Simulation summary

## gaseous TeEt2, name: diethyltellurium
ωB97X-D3(BJ) results
ZPVE: 3.594 eV

## O_Te adjacent to V_Te in the same Te plane, free-standing 2H-MoTe2 single layer
r2SCAN+rVV10 results
remark: not checked against measurements
uncharged-defect formation energy (μ from O2 gas and solid Te): 0.67 eV

## gas-phase dissociation nPr → C2H4 + CH3, parent molecule: propyl radical
r2SCAN-D4//ωB97X-D3(BJ) results
remark: not checked against measurements
bond dissociation energy at 0 K: 1.07 eV

## gas-phase ion-pair formation e⁻ + i-Si4H10 → Si(SiH3)3⁺ + H⁻ + e⁻
PBE0-D3(BJ)//ωB97X-D3(BJ) results
remark: not checked against measurements
thermochemical onset at 0 K: 10.11 eV

## amorphous InGaZnO4 of low density (5.53 g/cm³), O atom (bonded to 1 In, 1 Ga and 1 Zn; 3.29 Å from the defect) at interstitial H (charge +1; as a hydroxyl; nearest metals Zn at 2.6 Å, In at 2.7 Å, In at 2.8 Å, Ga at 3.2 Å and Ga at 3.2 Å)
LAK on r2SCAN geometries results
remark: such values missed their lab check; a learned potential made the glass; includes a lasting rearrangement of the glass
¹⁷O quadrupolar coupling constant C_Q: 3.33 MHz

## CuCl2 bulk phase (C2/m), etch reaction CuCl2(s) + 2 CH3OH(g) → Cu(OCH3)2(g) + 2 HCl(g)
HSE06-D3(BJ)//r2SCAN+rVV10 results
remark: only r2SCAN+rVV10 has a lab check's verdict
overall ΔE per removed atom: 3.70 eV

## a-SiO2 with a surface OH coverage of 4.1 per nm², reaction O-[C4H12NSi]* + Zr(NMe2)4 → O-Zr(NMe2)3* + [C4H12NSi]NMe2 (Zr(NMe2)4 = tetrakis(dimethylamido)zirconium) at a full inhibitor layer of bis(dimethylamino)dimethylsilane (bound by SiMe2(NMe2)2 + H* → SiC4H12N* + C2H7N; 2.1 per nm²), 1.45 nm² surface unit cell, gas-phase pressure of 10 Pa
transition-state theory on optB88-vdW//r2SCAN+rVV10 results
remark: not checked against measurements; an unconfirmed saddle; one patch of a glass that a learned potential made; the slab has a lower form; with estimated vibrations
log10 of the net rate per site in s⁻¹ at 150 °C, ignoring competing reactions: -17.5
log10 of the net rate per site in s⁻¹ at 250 °C, ignoring competing reactions: -15.1
log10 of the net rate per site in s⁻¹ at 350 °C, ignoring competing reactions: -13.5

## Ti–V pair (neutral atoms, isolated), most stable electronic state found, E = 0 for the dissociated atoms
scalar-relativistic ωB97M-V results
remark: not checked against measurements
interaction potential at an internuclear distance of 1.1 Å: 34.14 eV
interaction potential at an internuclear distance of 1.2 Å: 19.30 eV
interaction potential at an internuclear distance of 1.3 Å: 10.23 eV
interaction potential at an internuclear distance of 1.4 Å: 4.725 eV
interaction potential at an internuclear distance of 1.5 Å: 1.694 eV
interaction potential at an internuclear distance of 1.6 Å: 0.264 eV